First-principles data

low-density amorphous InGaZnO4 (5.24 g/cm³), Ga atom (bonded to 4 O at 1.76 to 2.08 Å), defect-free, quenched sample 3
functional: r2SCAN with semicore states
remark: such values missed their lab check; a learned potential made the glass
⁷¹Ga quadrupolar coupling constant C_Q: 40.3 MHz